Crystal  Symmetry  Case  expt.  Functional  Remark  Electron affinity (EA) [eV]
3C-SiC  F-43m  (110) surface, 6.2 Å film, hydrogen-capped  -  GGA-PBEsol  -  2.80
GaAlO3  R-3  (11-20) surface, 9.9 Å film  -  HSE06@PBE  -  4.53
wurtzite SnC  P63mc  (10-10) surface, 6.1 Å film, hydrogen-capped  -  GGA-PBEsol  -  2.33
theta-Al₂O₃  -  (001) surface, 16.4 Å film  Al2O3 (phase not stated): electron affinity = 1 eV  r2SCAN+D4  -  3.31
cubic BAs  -  (110) surface, 11.8 Å film  -  PBE+D3(BJ)  -  4.86
cubic K₃Sb  -  (110) surface, 17.4 Å film  K3Sb (cubic, Fm-3m): electron affinity = 0.9 eV (p-type photocathode)  optB88-vdW  -  1.43
trigonal Al1 Ga1 N3 Sc1  P3m1, no. 156  (112̄0) surface, 9.7 Å film  -  GGA-PBEsol  -  2.65
monoclinic Al1 As4 Ga4 P1  Cm, no. 8  (010) surface, 4.0 Å film  -  GGA-PBEsol  -  3.75
Pd2TeSe3  P21  sheet, 1 layer  -  PBE+rVV10L  doubtful  3.92
rhombohedral Na1 S2 Y1  R3̄m, no. 166  (112̄0) surface, 4.0 Å film  -  PBE0@PBE  -  1.85
WMo2S4TeSe  -  sheet  -  PBE+rVV10L  doubtful  3.56
Hf2 O1 S5 Sn1  -  two-dimensional crystal  -  GGA-PBE  doubtful  5.18